Relaxed structures from a DFT study of the reaction GeCl2(g) + Cl* → GeCl3* (insertion in a surface bond) at a surface Ge atom on Cl-covered Ge(001)-2×1

They can include metastable forms and reference structures, such as a clean host or a free molecule. Learned potentials proposed many of the starting structures, and made any amorphous part.

A slab (Cl18Ge113H32), relaxed in r2SCAN+rVV10 with the first 64 atoms held:
163
Lattice="16.001 0 0 0 16.001 0 0 0 27.5" pbc="T T F"
H 2 0.829 6
H 6 0.829 6
H 10.001 0.829 6
H 14.001 0.829 6
H 2 3.171 6
H 6 3.171 6
H 10.001 3.171 6
H 14.001 3.171 6
H 2 4.829 6
H 6 4.829 6
H 10.001 4.829 6
H 14.001 4.829 6
H 2 7.171 6
H 6 7.171 6
H 10.001 7.171 6
H 14.001 7.171 6
H 2 8.83 6
H 6 8.83 6
H 10.001 8.83 6
H 14.001 8.83 6
H 2 11.172 6
H 6 11.172 6
H 10.001 11.172 6
H 14.001 11.172 6
H 2 12.83 6
H 6 12.83 6
H 10.001 12.83 6
H 14.001 12.83 6
H 2 15.172 6
H 6 15.172 6
H 10.001 15.172 6
H 14.001 15.172 6
Ge 2 2 7
Ge 6 2 7
Ge 10.001 2 7
Ge 14.001 2 7
Ge 2 6 7
Ge 6 6 7
Ge 10.001 6 7
Ge 14.001 6 7
Ge 2 10.001 7
Ge 6 10.001 7
Ge 10.001 10.001 7
Ge 14.001 10.001 7
Ge 2 14.001 7
Ge 6 14.001 7
Ge 10.001 14.001 7
Ge 14.001 14.001 7
Ge 0 2 8.414
Ge 4 2 8.414
Ge 8.001 2 8.414
Ge 12.001 2 8.414
Ge 0 6 8.414
Ge 4 6 8.414
Ge 8.001 6 8.414
Ge 12.001 6 8.414
Ge 0 10.001 8.414
Ge 4 10.001 8.414
Ge 8.001 10.001 8.414
Ge 12.001 10.001 8.414
Ge 0 14.001 8.414
Ge 4 14.001 8.414
Ge 8.001 14.001 8.414
Ge 12.001 14.001 8.414
Ge 4.027 0 9.823
Ge 7.973 0 9.824
Ge 12.028 0 9.824
Ge 15.973 0 9.824
Ge 4.026 4 9.822
Ge 7.972 4.001 9.823
Ge 12.029 4 9.822
Ge 15.973 4.001 9.823
Ge 4.026 8 9.822
Ge 7.972 8.001 9.822
Ge 12.03 8 9.822
Ge 15.974 8.001 9.823
Ge 4.026 12.001 9.822
Ge 7.972 12.001 9.822
Ge 12.029 12.001 9.822
Ge 15.974 12.001 9.823
Ge 2 0 11.161
Ge 10 -0.001 11.161
Ge 1.999 4 11.161
Ge 10.001 3.998 11.158
Ge 2 8 11.161
Ge 10.002 8.001 11.157
Ge 2 12.001 11.161
Ge 10.001 12.005 11.157
Ge 5.999 -0.001 11.31
Ge 14 0 11.311
Ge 5.998 3.999 11.308
Ge 14.001 4 11.311
Ge 5.999 8.001 11.307
Ge 14.001 8 11.31
Ge 5.999 12.002 11.309
Ge 14.001 12.001 11.31
Ge 2 2 12.537
Ge 10.001 2 12.537
Ge 2 6.001 12.536
Ge 10.004 6 12.53
Ge 2.001 10 12.537
Ge 10.004 10.004 12.528
Ge 2 14.001 12.537
Ge 10 14.001 12.539
Ge 5.997 1.999 12.766
Ge 14.001 2.001 12.768
Ge 5.993 6 12.761
Ge 14.003 6 12.768
Ge 5.994 10.001 12.763
Ge 14.003 10 12.766
Ge 5.999 14.001 12.768
Ge 14.001 14.001 12.768
Ge 0.09 2 14.081
Ge 3.909 2.001 14.082
Ge 8.088 1.996 14.076
Ge 11.91 1.999 14.082
Ge 0.091 5.999 14.082
Ge 3.908 6 14.082
Ge 8.087 5.991 14.064
Ge 11.911 5.997 14.081
Ge 0.091 9.999 14.081
Ge 3.909 10 14.083
Ge 8.089 10.01 14.065
Ge 11.91 10.006 14.076
Ge 0.09 13.999 14.08
Ge 3.909 14 14.081
Ge 8.088 13.999 14.083
Ge 11.911 14 14.082
Ge 0.739 -0.001 15.336
Ge 3.261 0 15.337
Ge 8.738 -0.001 15.338
Ge 11.26 0 15.338
Ge 0.74 3.999 15.339
Ge 3.263 4.001 15.342
Ge 8.733 3.997 15.329
Ge 11.255 3.999 15.338
Ge 0.74 7.999 15.338
Ge 3.263 7.999 15.342
Ge 8.742 8 15.295
Ge 11.264 8.004 15.329
Ge 0.738 12 15.338
Ge 3.261 12.001 15.339
Ge 8.74 11.998 15.34
Ge 11.261 12.001 15.341
Cl 7.968 4.025 17.34
Cl 7.93 8.033 17.313
Cl -0.002 -0.001 17.354
Cl 4 0.001 17.355
Cl 8.001 0.007 17.356
Cl 11.997 0.003 17.357
Cl 4.005 4.01 17.357
Cl 11.984 4.008 17.362
Cl 15.997 4.001 17.356
Cl 4.008 7.993 17.357
Cl 11.966 8.026 17.363
Cl 15.99 8 17.353
Cl 3.999 11.999 17.357
Cl 8.002 11.977 17.356
Cl 11.995 11.992 17.359
Cl 15.999 11.999 17.355
Ge 9.366 6.59 19.531
Cl 7.351 6.169 20.317
Cl 9.744 8.527 20.497
